Computed values

1. FePtNi in P3m1, ε<sub>biax</sub> = +3% in the (0001) plane: SevenNet-l3i5 (machine-learned potential) V/N 13.1 Å³/atom